Simulation summary

Q: What does r2SCAN give for a Zn₃Ni₂Sc₃(130) slab [Cmcm, orthorhombic] (treated as non-magnetic)?
A: The surface energy is 1.37 J/m².

Q: What does G0W0 with the Bethe-Salpeter equation (from r2SCAN) give for C₁₁H₁₅BF₂ [P1̄, triclinic] (remark: estimated for the indirect exciton, with the direct one at 4.44 eV)?
A: The calculated optical gap by G0W0 and the Bethe-Salpeter equation is 4.31 eV.

Q: What does r2SCAN+rVV10 give for an AuSrP(101̄2) slab [P6₃/mmc, hexagonal]?
A: The surface energy is 0.90 J/m².

Task: estimate the r2SCAN result for the (001) surface of Ru3Si [P4/mmm].
Answer: surface energy 2.52 J/m²

Q: What does the RPA on formation and cohesion (on r2SCAN's orbitals) give for Li₃P₁₁ [Cm, monoclinic]?
A: The cohesive energy by the RPA is 3.25 eV per atom and the formation energy by the RPA is -0.32 eV per atom.

Q: What does HSE06 give for ScAsO₃ [R3m, rhombohedral]?
A: The volume is 14.6 Å³ per atom.

Q: What does AFQMC on the volume (with the RPA's size correction) give for Mg3SbN [Pm-3m]?
A: The volume by AFQMC is 16.38 Å³ per atom, the correction by AFQMC to the volume is 0.6 % and the bulk modulus by AFQMC is 88 GPa.

Q: What does the RPA on formation and cohesion (on r2SCAN's orbitals) give for PtTi₃N [Pm3̄m, cubic] (remark: from hcp Ti)?
A: The formation energy by the RPA is -1.22 eV per atom.

Task: estimate the r2SCAN+DMFT at 600 K with a fixed double counting, paramagnetic result for Al₄FeTb [Pmma, orthorhombic] (double counting: fixed, kelvin: 600) (remark: 4f levels left out; 4f moments left out).
Answer: paramagnet's gap by DMFT 0.0 eV, mass enhancement by DMFT 1.22, electronic heat capacity coefficient γ by DMFT, per formula unit 7.0 mJ/(mol K²), paramagnet's largest lasting local moment along one axis by DMFT 0.22 μB and largest instantaneous local moment along one axis by DMFT 1.64 μB

Q: What does r2SCAN+DMFT at 600 K with a fixed double counting give for VIn₂Te₄ [P3̄m1, trigonal]?
A: The magnetic ions' share of the states at the poorer edge of the gap by DMFT, taken as 0 if there is no gap or a wide band sets it is 16 %.

Task: estimate the r2SCAN result for Ta₆BaO₁₆ [Amm2, orthorhombic].
Answer: formation energy -3.17 eV per atom

Task: estimate the r2SCAN+rVV10 result for calcium monoaluminate [P2₁/m, monoclinic].
Answer: bulk modulus 173 GPa

Task: estimate the r2SCAN result for Ti3H2 [Immm].
Answer: net magnetic moment 0.00 μB per atom

Q: What does PBEsol give for the (0001) surface of Ti3NbIn2N2 [P3m1]?
A: The surface energy is 1.88 J/m².

Q: What does r2SCAN give for Co₄Fe₃Mn [Im3̄m, cubic]?
A: The volume is 11.5 Å³ per atom.

Q: What does r2SCAN+DMFT at 600 K give for MnCoN₂ [R3m, rhombohedral]?
A: The magnetic ions' share of the states at the poorer edge of the gap by DMFT, taken as 0 if there is no gap or a wide band sets it is 0.00 %.

Q: What does r2SCAN give for Ni₂Mn [Cmmm, orthorhombic]?
A: The shear modulus is 86 GPa and the Young's modulus is 222 GPa.

Task: estimate the r2SCAN result for a SnHgAg₂SeS₃(111̄) slab [Cm, monoclinic].
Answer: surface energy 0.32 J/m²

Task: estimate the HSE06 result for YInO3 [P63/mmc].
Answer: calculated least direct gap 4.01 eV

Task: estimate the r2SCAN result for the (001) surface of MoSi2-type FeAl2 [I4/mmm].
Answer: work function 3.32 eV

Task: estimate the r2SCAN result for Ba2YNbO6 [Fm-3m].
Answer: density 6.06 g/cm³, energy above competing phases -68 meV/atom and cohesive energy 6.56 eV/atom
Measurements on it find a density of 6.11 g/cm³.

Task: estimate the r2SCAN result for TbCoGa [Pnma].
Answer: volume 17.6 Å³ per atom

Q: What does the RPA on a reaction (on r2SCAN's orbitals, with some energies from r2SCAN) give for inverse spinel magnesium orthostannate [Imma, orthorhombic] (remark: from its rivals)?
A: The mean voltage with Li down to 1.5 V by the RPA is 1.92 V.

Task: estimate the r2SCAN result for AlIn₂As₃ [Cc, monoclinic].
Answer: density 5.05 g/cm³, energy above competing phases 5 meV/atom and cohesive energy 3.30 eV/atom